Calculated properties

Task: estimate the DFT-r2SCAN result for Y2CoGe3 (Cm).
Answer: electrical resistivity at 300 K 92.7 micro-ohm cm

Task: estimate the r2SCAN+rVV10 result for Ge3S2Se4 (P3m1, No. 156).
Answer: second-order elastic constant C44 9.19 GPa and Poisson's ratio (Hill) 0.260

Task: estimate the rVV10 result for V2MoTe6 (C2/m, No. 12) (under uniaxial strain of -1.5% in the [010] direction).
Answer: strain-induced change in total energy 1.840 meV per atom and applied uniaxial stress (σ > 0 for tension) -1.421 GPa

Q: What does PET-OMat-S+D3(BJ) (machine-learned potential) give for ScInAl2N4 (R-3m, No. 166) (7.5 GPa)?
A: The orientation-averaged phonon thermal conductivity at 300 K is 17.01 W m-1 K-1, the κL perpendicular to c at 300 K is 19.22 W m-1 K-1, the lattice thermal conductivity κL along c at 300 K is 12.59 W m-1 K-1 and the direction-averaged lattice contribution to the thermal conductivity at 300 K with every element isotopically pure is 17.02 W m-1 K-1.